DFT (LDA) gives wurtzite AlN co-doped with Sr (8.33% of cation sites) and Ge (8.33% of cation sites) (stress-free, one quasi-random Al40Sr4Ge4N48 cell) a c-axis longitudinal acoustic velocity with piezoelectric stiffening of 9.52 km s⁻¹.

RPBE//rev-vdW-DF2 predicts that the MoBr2 + H → MoBr + HBr reaction with all species adsorbed on Mo(110) (remark: this method puts whole depositions too far uphill) has a reaction energy E_rxn, non-interacting separate adsorbates of 2.46 eV.

DFT-PBEsol predicts that wurtzite Al0.75Sc0.25N with substitutional Zn on 6.25% of cations, charge-compensated by N vacancies on 2.08% of the N sublattice (stress-free, one quasi-random Al33Sc12Zn3N47 cell, single domain) (remark: not checked against measurements) has a piezoelectric coefficient e33 of 2.13 C/m², a piezoelectric coefficient e31 of -0.64 C/m², a piezoelectric coefficient e15 of -0.30 C/m² and an e31,f of -1.81 C/m².

DD-PBE0 gives V_O in a-InGaZnO4 (cooling rate 270 K/ps) (168-atom sample no. 5, Fermi level at the conduction band minimum, against ½O2) (remark: a learned potential made the glass; not checked against measurements; corrected for the glass's own relaxation) a formation energy at the most stable site in charge state +2 of 3.38 eV.

PBE0-D3(BJ) predicts that gaseous VI3 has a minimum V-I distance from the central atom to a ligand of 2.501 angstrom, a longest V-I bond length, centre to ligand of 2.513 angstrom, a q(V) of the central atom, IAO of 0.96 e and a QTAIM charge on the central V of 1.39 e.

DFT (r2SCAN) predicts that wurtzite Al0.67Sc0.33N co-doped with Mg (4.17% of cation sites) and Hf (4.17% of cation sites) (stress-free, one quasi-random Al28Sc16Hf2Mg2N48 cell) has a c-axis longitudinal acoustic velocity with piezoelectric stiffening of 8.15 km s⁻¹.

LC-ωPBE-D3(BJ)/SMD//B3LYP-D4 with no outer waters predicts that the aqueous conversion of [Ru(C3H3O4)(H2O)4]²⁺ (octahedral, doublet, ligand bound by 2 carboxyl O, protonated at carboxyl O) to [Ru(C3H3O4)(H2O)5]²⁺ (octahedral, doublet, ligand bound by 1 carboxyl O, protonated at carboxyl O) (balanced by liquid water; ligand, in any protonation state: malonate) (remark: not checked against measurements) has a standard Gibbs free energy change at 25 °C of 5.1 kJ/mol.

harmonic transition-state theory on optB88-vdW//rev-vdW-DF2 predicts that the Al(CH3)2 + TiCl4 → Al(CH3)2Cl + TiCl3 reaction with all species adsorbed on Al-terminated Al3Ti(110) (remark: the same calculation in rev-vdW-DF2 missed its lab check on barriers; an adsorbate has partly split; further bonds break past the saddle) has a log10 of the backward rate constant in site⁻¹ s⁻¹ at 300 °C and unit coverages of 11.4.

DFT (r2SCAN) gives F bound to the Ir vacancy in IrO2 (P4_2/mnm) (F next to 2 Ir and 1 O, host O displaced off the lattice sites) a d_min(F-Ir) of 2.05 angstrom, a d_min(F-O) of 2.46 angstrom, a d(F–V_O) with the vacancy at the nearest ideal O site of 0.03 angstrom and a distance from F to the nearest Ir vacancy of 1.9 angstrom.

PBE0-D3(BJ) gives the gas-phase reaction Si(CH3)3(OC(CF3)(CHC(CF3)(O))) → Si(CH3)3(OH) + CF3CCC(CF3)O (remark: the same calculation in ωB97M-V missed its lab check on main-group barriers) an activation enthalpy ΔH‡ at 298 K, one step of 305.2 kJ/mol and a transition-state entropy relative to reactants at 298 K and 1 bar, one step of 2 J/(mol K).

rev-vdW-DF2 gives an ordered monolayer of the thiol C10H5F17S (R-SH → RS* + H*, R = 1H,1H,2H,2H-perfluorodecyl, H* on a surface anion) on clean Cu2O(111) surface (2.15 molecules per nm², 2 per cell) (remark: a non-stoichiometric surface may be more stable; includes a rearrangement of the surface) a gauche defect count of the molecular tails of 0 per cell, a mean number of adsorbate–substrate bonds of 2.5 per molecule and a mean d(S_mol–Cu_surf) of 2.24 angstrom.

transition-state theory on rev-vdW-DF2//r²SCAN+rVV10 gives the reaction N-H* + Ru(EtCp)2 → N-Ru(EtCp)* + EtCpH (Ru(EtCp)2 = bis(ethylcyclopentadienyl)ruthenium) on NH2/NH-terminated amorphous Si3N4 (4.3 NH2/nm², 4.3 NH/nm²) (1.16 nm² cell, gas at 10 Pa) (remark: this method missed its lab check on sticking probabilities; a higher saddle may lie on the way; a lower path may exist; crowded by its periodic images; its edge-sharing tetrahedra may be unusually reactive; one patch of a glass that a learned potential made; the slab has a lower form) a log10(net TOF / s⁻¹) at 150 °C, without competing reactions of -20.1, a log10(net TOF / s⁻¹) at 250 °C, without competing reactions of -16.5, a log10(net TOF / s⁻¹) at 350 °C, without competing reactions of -14.1 and a log10(net TOF / s⁻¹) at 450 °C, without competing reactions of -12.3.

ωB97M-V//r²SCAN+rVV10 predicts that the reaction Ni* + PMe3(g) → Ni(PMe3)* at the added Ni atom (originally bonded to 4 Cl) on NiCl2(10-14) with an extra NiCl2 formula unit (1.44 nm² cell) (remark: not checked against measurements; another spin state is close in energy) has a reaction energy of ligand uptake of -2.13 eV.

transition-state theory on rev-vdW-DF2//r²SCAN+rVV10 gives the reaction O-H* + Ru(EtCp)2 → O-Ru(EtCp)* + EtCpH (Ru(EtCp)2 = bis(ethylcyclopentadienyl)ruthenium) at a full inhibitor layer of (dimethylamino)dimethyl(octyl)silane (bound by SiMe2(nOct)(NMe2) + H* → SiC10H23* + C2H7N; 0.7 per nm²) on methylated amorphous SiO2 as a model for SiOCH, with 2.8 Si–CH3 nm⁻² and 1.4 OH nm⁻² (1.45 nm² cell, gas at 10 Pa) (remark: not checked against measurements; one patch of a glass that a learned potential made; the slab may have a lower form; with estimated vibrations) a log10(net TOF / s⁻¹) at 150 °C, without competing reactions of -25.9, a log10(net TOF / s⁻¹) at 250 °C, without competing reactions of -20.2 and a log10(net TOF / s⁻¹) at 350 °C, without competing reactions of -16.3.

ωB97M-V//ωB97X-D3(BJ) predicts that the gas-phase dissociative ionization e⁻ + AsH2(OiPr) → AsH(OiPr)⁺ + H + 2 e⁻ (remark: not checked against measurements) has a 0 K thermochemical limit for the reaction of 10.57 eV.

DFT (r2SCAN) gives V_O near the a-Al2O3/a-InGaZnO4 interface (1.4 Å into the amorphous Al2O3 from interface 2, total charge +1, reaction: H in the O vacancy → the vacancy + H on a nearby anion) (remark: one path at one site in one model; the products have a lower arrangement; only H's modes are counted; not checked against measurements) a forward-barrier shift from zero-point motion with hydrogen of -0.087 eV, a zero-point energy correction to the forward activation energy, with deuterium of -0.062 eV, a ZPVE correction to the reverse reaction barrier with H of -0.189 eV, a zero-point vibrational energy correction to the reverse activation barrier, deuterium isotope of -0.134 eV, a change in reaction energy due to zero-point energy, for hydrogen of 0.102 eV and a ΔE_ZPE (reaction, D) of 0.072 eV.

rev-vdW-DF2 predicts that an adlayer of dmap on Si-terminated NiSi2(111) (1.54 nm² cell, dmap: 1-dimethylamino-2-propoxide) (remark: the surface itself rearranges; a forced packing, past saturation) has a work function at an adsorbate density of 5.2 nm⁻² of 2.99 eV, a mean Bader partial charge summed over each adsorbate, at 5.2 adsorbates per square nanometer of -0.83 e, a work function at an adsorbate density of 5.9 nm⁻² of 2.23 eV and a mean Bader partial charge summed over each adsorbate, at 5.9 adsorbates per square nanometer of -0.83 e.

r²SCAN-D4//ωB97X-D3(BJ) gives the gas-phase ion-pair formation e⁻ + Cu(acac)(PF3) → Cu(acac)⁺ + PF3⁻ + e⁻ (acac: acetylacetonato) (remark: not checked against measurements; the double hybrid and the other functionals disagree) a 0 K thermochemical limit for the reaction of 9.25 eV.

r²SCAN+rVV10//rev-vdW-DF2 gives gaseous CuC5F6HN2 in the saturated vapor over solid Cu3(C5HF6N2)3 (C5HF6N2 has SMILES FC(F)(F)c1cc(C(F)(F)F)[n-]n1) (molecular crystal, space group P-1, 2 formula units per primitive cell) (remark: the same calculation in rev-vdW-DF2 missed its lab check on differences between like compounds; melting and decomposition are ignored; a very soft mode may overstate the entropy and pressure) a vapor mole fraction yi at P_sat = 1 Torr of 4e-16.

ωB97M-V//ωB97X-D3(BJ) predicts that the gas-phase SiCl(CH3)3···AlH3 adduct formed prior to ligand exchange to SiH(CH3)3 and AlH2Cl (singlet) (remark: not checked against measurements) has a ΔH_298 with respect to the isolated reactants of -45.9 kJ/mol.

TASK predicts that the Ge_2Si≡Ge• defect near the interface of SiO2 on unstrained Si0.25Ge0.75(001) (0.5 Å into the Si0.25Ge0.75 from interface 2) (remark: one site in one model; one charge is only metastable; the same calculation in HSE06 failed its lab check on Si and SiC) has a Fermi level position above the Si0.25Ge0.75 VBM where the stable charge state changes between +1 and 0 of -0.92 eV and a Fermi level position above the Si0.25Ge0.75 VBM where the stable charge state changes between 0 and -1 of -0.16 eV.

hybrid DFT (HSE06) gives tetragonal (P42/nmc) HfO2 with Yb on 12.5% of the cation sites and compensating vacancies on 3.12% of the O sites (stress-free, one quasi-random Hf28Yb4O62 cell) (remark: not checked against measurements; the tetragonal cell is distorted, and is tetragonal only on average; nearer to cubic than to tetragonal; 4f levels left out) a computed energy band gap (counting any defect levels) of 6.01 eV.

HSE06 ΔSCF on r²SCAN+rVV10 geometries predicts that an F atom (bonded to Al of the surface) of reacted SF4 (split into F2OS (with O from the slab, with no bond to the surface), HF (with H from the slab, with no bond to the surface) and F (on Al)) on amorphous Al2O3 bearing 7.2 OH groups per square nanometer (coverage 0.90 per nm²) (remark: not checked against measurements; one small patch, and a learned potential made the glass; the surface is metastable, as it has a lower form; other products may be lower) has a F 1s binding energy shift relative to the average over inequivalent F atoms bonded to S in gas-phase SF4 of -3.95 eV.

r²SCAN on r²SCAN+rVV10 geometries gives one H2 molecule in non-crystalline MgSiO3 (at one cell's lowest site, centred 2.45 Å from the nearest atom of the undisturbed glass, closest contact H to Mg 2.43 Å) (remark: not checked against measurements; a learned potential made the glass) a binding energy of the dissolved species in the host (free gas as zero, negative if bound) of -0.02 eV.